crystal  space group  case  theory  remark  result  observed
ScV3O9  P2_1/m  -  HSE06  -  calculated band gap Eg 4.15 eV  -
La2OSe2  P2_1/c  -  strained cells' stresses (r2SCAN+rVV10)  -  longitudinal modulus used as AMSET input 120 GPa  -
MgGeAs2  I-42d  -  r2SCAN's bands fitted to HSE06's (with spin-orbit coupling)  -  SOC-included HSE06 gap of the input bands 1.56 eV  -
Mg2SnGeN4  Pmn21  -  AMSET without the carriers' screening of phonons (r2SCAN's bands fitted to HSE06's, with spin-orbit coupling)  -  ratio of POP to total scattering rate for electrons in the pristine crystal at T = 900 K 92 %; AMSET n-type PF_best/PF_worst at 900 K and the optimal doping for the best axis 1.4; n-type PF_max at 900 K (AMSET, best axis) 5.4 μW/(cm K²); AMSET n-type conductivity at 900 K for n = 10¹⁹ cm⁻³ 66 S/cm; AMSET carrier mobility at an n-type doping level of 10¹⁹ cm⁻³ and T = 900 K 41 cm2/V·s  -
Ta2MnFe3  P6_3/mmc  -  r²SCAN  -  crystal density 11.97 g/cm^3; formation energy with respect to competing phases 26 meV per atom; energy of cohesion 5.60 eV per atom; total DOS at the Fermi energy 0.76 per eV per atom  -
NaDyO2  I4_1/amd  -  HSE06  4f levels left out  calculated band gap Eg 5.74 eV  -
K2AgRhBr6  P-3m1  -  r2SCAN+rVV10  -  calculated EP at the smallest direct gap 0.00 eV  -
LaCrOS2  Pnma  -  HSE06  -  calculated band gap Eg 2.05 eV  -
MgZn3Te4  I-42m  -  strained cells' levels (r2SCAN, without spin-orbit coupling)  -  hole deformation potential 1.4 eV  -
TlAs(11-20) surface  P6_3mc  -  r²SCAN  -  surface energy σ 0.31 J/m^2  -
Nd2Mn3Cu9As7  P-6  -  r²SCAN  -  crystal density 7.65 g/cm^3; formation energy with respect to competing phases 32 meV per atom; total DOS at the Fermi energy 0.08 per eV per atom  -
KCdCl3  Pnma  no spin  r2SCAN+rVV10  -  crystal density 3.01 g/cm^3; energy of cohesion 2.97 eV per atom  KCdCl3 (E24, Pnma): density = 3.33 g/cm³